## H interstitial in an amorphous In-Si mixed oxide (In:Si = 5:1 by moles of metal), mean of 8 sites, each with 1 In nearest neighbours
HSE06 results
remark: a learned potential made the glass; probably too shallow; leaves out levels buried in the valence band
occupied Kohn-Sham level of H relative to the CBM, charge state -1: -1.90 eV